DFT results

Calculations on the (11-20) surface of LaCa4Sr2 [No. 156] (7.8 Å film) with HSE06 yield an E_vac − EF of 2.62 eV.
With r²SCAN+SOC, we obtain for B on the N site (B_N) (next to 6 Nb) in MoNb3N4 [No. 187] (1 in 16) a near-Fermi-level density of states (DOS, window half-width ≈ 0.4 eV) of 0.342 states/eV per atom.